Within r2SCAN, fcc Pr is found to have a shear modulus μ of 14.7 GPa, a Young's modulus E of 38.3 GPa, a Poisson's ratio σ of 0.30, a ρ_calc of 6.38 g/cm³, a K of 31.9 GPa and a universal elastic anisotropy index of 1.4. As measured, it has a density of 6.805 g/cm³ (β, fcc, calculated from cell dimensions). As measured, Pr (P63/mmc) has a Young's modulus of 38 GPa and a bulk modulus of 28.7 GPa (298 K). As measured, Pr (α, P63/mmc) has a shear modulus of 13.5 GPa. As measured, Pr (α, double close-packed hexagonal, P63/mmc) has a Poisson's ratio of 0.289. intermetallic MgNiAl4 (space group Pmma) was studied in r2SCAN, where its bare intraband plasma frequency ħω_p equals 5.08 eV, its minimum unscreened ħω_p over polarizations equals 4.40 eV, its position of the lowest plasmon resonance equals 15.78 eV, its plasmonic figure of merit −ε′/ε″ at 633 nm equals 0.16, its solar absorptance at zero transmittance equals 33 % and its luminous transmittance of a 10 nm thick film equals 10 %. Within r2SCAN, intermetallic Sr3IrCu (space group Pmmn) is found to have an interband ε2 at 3 eV of 9.7 and an interband ε2 at 5 eV of 3.0. Within r2SCAN, the barium magnesium fluoride BaMgF6 (space group C2/m) is found to have a ratio of bulk to shear moduli (K/G) of 2.79, a longitudinal sound velocity vL of 4.58 km/s, a transverse sound velocity of 2.26 km/s, a mean sound speed of 2.53 km/s, a θ_Debye of 309 K and a minimum lattice thermal conductivity of 0.85 W/(m·K).